Crystal, Space group, Method, Result
CrVO4-type TiPO4, -, r2SCAN+U, max. atomic-sphere spin moment m_s 0.70 μB; ΔE (lowest non-altermagnetic order minus lowest altermagnetic order) -0.5 meV per magnetic atom
SnCu2Tl2S4, Ibam, r²SCAN, bulk elastic modulus 38 GPa
In6IrSb2, P-62m, r2SCAN+rVV10, spectral width of the hyperbolic regime 0.00 eV; mean imaginary part of the interband dielectric function from 800 to 2500 nm 58
Ga2MgSiAs4, I-42m, r²SCAN, EFG V_zz (Mg) 0.71 ×10²¹ V/m²; quadrupole asymmetry parameter for magnesium 0.00; Mg NQCC (absolute value) 3.43 MHz; highest nuclear quadrupole resonance frequency of magnesium 1.03 MHz; EFG V_zz (Ga) 0.95 ×10²¹ V/m²; quadrupole asymmetry parameter for gallium 0.00
ilmenite-type NiMnO3, R-3, r2SCAN+U, E_hull 0.0 meV/atom; mass per unit volume 5.67 g/cm3
Y4SnC2Bi, P-6m2, r²SCAN, bulk elastic modulus 84 GPa
Cd(CH4N2S)2(SCN)2, P-1, r2SCAN+rVV10, energy spacing of the two uppermost valence bands 0.01 eV
Pd2LaF11, I4/mcm, r²SCAN, distance between the nearest palladium and fluorine atoms 1.84 Å; distance between the nearest lanthanum and fluorine atoms 2.43 Å
UTlRbBr6, P-31c, r2SCAN+U, effective mass of holes in the a–b plane 4.5 mₑ
SnCs2P2, Ibam, r2SCAN + SOC, valence-band spin splitting 0.00 meV; coefficient α of the SOC-induced valence-band spin splitting 0.00 eV Å; conduction-band spin splitting 0.00 meV; conduction-band spin-splitting constant α 0.00 eV Å
Ca2MgS3, Immm, r2SCAN shifted to the HSE06 gap, static refractive index n(0) 2.16; ε_∞ 4.67; refractive index at 589 nm 2.24; static electronic birefringence 0.004; 589 nm birefringence 0.006; Abbe number V_d 22
PtPdRh, P3m1, r²SCAN, electron occupation of the 4d subshell per rhodium atom 8.1; normalized first moment of the occupied Rh 4d projected density of states about E_F -2.72 eV; electron occupation of the 4d subshell per palladium atom 9.2; normalized first moment of the occupied Pd 4d projected density of states about E_F -2.91 eV; electron occupation of the 5d subshell per platinum atom 8.9; normalized first moment of the occupied Pt 5d projected density of states about E_F -3.54 eV